Calculated properties

Q: What does PET-OMat-S (machine-learned potential) give for orthorhombic Ag₂AuCu₅ in Amm2, No. 38?
A: The E_form is 0.04 eV per atom.

Q: What does DFT (PBEsol) give for Pt2Cu3 in I4/mmm?
A: The E_form is -0.11 eV per atom.